Computed values

Task: estimate the DFT (LDA) result for NbPtS2TeSe (P1, #1) (remark: doubtful: it includes the strain energy of another functional's geometry).
Answer: energy relative to the P1 order with 80% unlike pairs 19.00 meV/atom